Simulation summary

third intermediate in the aqueous cleavage of the Si-O bond of SiF3-OSi(NH2)3 (a cluster model of silicon oxynitride) by HF2⁻, 3 further explicit waters, etchant at 1 mol/L, associative path; at this point: adduct by B3LYP-D4/C-PCM -> Si(central)–O(leaving) bond length 1.719 Å
TS2 of the aqueous Si(OH)2F-OSiH3 + H2O reaction assisted by H2SO4 (Si–O cleavage, cluster model of SiO2), 3 further explicit waters, etchant at 1 mol/L, its parts already together, associative path; at this point: H transfer by B3LYP-D4/C-PCM -> Si(central)–O(leaving) bond length 1.765 Å, imaginary frequency magnitude 412 cm-1